ScZr₂Au₃ (Cmmm) was studied in DFT (r2SCAN), where its bulk elastic modulus equals 130 GPa.